Computed values

* Fe₆ZnHgCa₈Si₁₆O₄₈ (C2): r2SCAN+U (remark: the magnetic order is undecided) maximum atomic magnetic moment μ_max 3.49 Bohr magnetons, magnetization 0.10 T, min(E_non-FM) − E_FM -1 meV per magnetic atom
* SnAl₅Ba₅(0001) slab (P6̄m2): RPBE carbon adsorption energy calculated with the RPBE functional 2.98 eV
* CdAg₂SiTe₄ (I4̄): r²SCAN enthalpy of formation -0.23 eV atom⁻¹
* PrSiS₃ (P2₁/c): r²SCAN (remark: 4f moments left out) total magnetic moment per atom 0.00 μ_B/atom
* Cu2SnSeS2 (Cmc21): r2SCAN+rVV10 density 5.19 g cm⁻³, energy relative to competing phases 33 meV/atom, cohesive energy per atom 3.82 eV atom⁻¹
* Zn₄Pt₂Pr (P4₂/mnm): r²SCAN density 10.81 g cm⁻³, energy relative to competing phases -23 meV/atom, DOS(E_F) 0.39 per eV per atom
* Ni3Sn-type InNi₃: r²SCAN average energy of a set of vacancies 1.17 eV
* RuTeSe (P2₁3): r2SCAN+rVV10 G 93 GPa, modulus of elasticity 227 GPa
* ScIn (P4/mmm): r²SCAN G 40 GPa, modulus of elasticity 100 GPa
* rhombohedral lanthanum aluminate: r2SCAN for the defects, against the other code's G0W0 band edges p-type pinning level above the G0W0 valence band edge 1.32 eV, n-type doping limit below the G0W0 CBM 0.44 eV
* Au₂Pd₃Ba(101̄0) slab (P6/mmm): r²SCAN WF 2.70 eV
* As4Se3 (Pnma), P on Se's site: r2SCAN+rVV10, against HSE06's band edges donor depth below E_c 1.84 eV, E_A − E_V 0.97 eV, deepest defect transition level, from the nearer of the VBM and CBM 0.97 eV
* Y₂CaO₄ (Cmcm): r²SCAN mean atomic volume 14.1 Å³ per atom
* Ba24RhV7O40 (I-4m2): r2SCAN+U mean atomic volume 17.5 Å³ per atom
* AlY₃O₆ (Cmc2₁): r²SCAN depth of the in-gap state of the self-trapped hole 1.96 eV, STH binding energy 0.62 eV
* Ru₂La₄I (R3̄m): r2SCAN+rVV10 density 6.72 g cm⁻³, energy relative to competing phases 35 meV/atom, cohesive energy per atom 5.12 eV atom⁻¹, DOS(E_F) 0.39 per eV per atom
* Bi₂OsHf₆ (P6̄2m): r²SCAN enthalpy of formation -0.30 eV atom⁻¹
* Cu₂₀O₄₀As₇Se (P1): r2SCAN+U (remark: the magnetic order is undecided) total magnetic moment per atom 0.13 μ_B/atom
* cadmium germanium phosphide chalcopyrite: HSE06+D3 enthalpy of formation -0.13 eV atom⁻¹ [experiment: formation enthalpy -97.2 kJ/mol]
* ZnPtBa (P6₃/mmc): r²SCAN mean atomic volume 26.1 Å³ per atom
* Sn₃Ti₂O₁₀ (Cmm2): HSE06 calculated smallest direct gap 3.61 eV, calculated E_g^SOC 3.62 eV
* HfGeTe₄ (Cmc2₁): an optimally tuned hybrid (PBE-based) optimally tuned α_SR 24.2 %, Wannier spread Ω of the orbital used for tuning 3.74 Å²
* FeW₂B₂(112) slab (Immm): r²SCAN WF 4.92 eV
* Sn₅Sr₄GeO₁₆ (Cm): r2SCANh total magnetic moment per atom 0.00 μ_B/atom